Calculated properties

1. K₅Zr₂F₁₃ (#12): r2SCAN shifted to the HSE06 gap direct absorption onset at α = 1 μm⁻¹ 8.88 eV, theoretical energy difference ΔE (absorption onset minus band gap) 0.24 eV, direct absorption onset at α = 10 μm⁻¹ 9.38 eV, α at 589 nm (direct transitions only) 0.00 per μm, maximum theoretical PV efficiency for a 0.5-micrometer-thick absorber (direct absorption only) 0.0 %
2. NaScVBr₆ (#163): r2SCAN+U+rVV10 shifted to the HSE06 gap direct absorption onset at α = 1 μm⁻¹ 3.24 eV, theoretical energy difference ΔE (absorption onset minus band gap) 0.09 eV, direct absorption onset at α = 10 μm⁻¹ 3.38 eV, α at 589 nm (direct transitions only) 0.00 per μm, maximum theoretical PV efficiency for a 0.5-micrometer-thick absorber (direct absorption only) 1.7 %
3. CdCl2-type NiCl2 (R-3m): r2SCAN+U+rVV10 shifted to the HSE06 gap direct absorption onset at α = 1 μm⁻¹ 4.56 eV, theoretical energy difference ΔE (absorption onset minus band gap) 0.32 eV, direct absorption onset at α = 10 μm⁻¹ 4.77 eV, α at 589 nm (direct transitions only) 0.00 per μm, maximum theoretical PV efficiency for a 0.5-micrometer-thick absorber (direct absorption only) 0.0 %
4. CsTcF₅ (#26): r2SCAN shifted to the HSE06 gap direct absorption onset at α = 1 μm⁻¹ 4.23 eV, theoretical energy difference ΔE (absorption onset minus band gap) 0.00 eV, direct absorption onset at α = 10 μm⁻¹ 4.49 eV, α at 589 nm (direct transitions only) 0.00 per μm, maximum theoretical PV efficiency for a 0.5-micrometer-thick absorber (direct absorption only) 0.0 %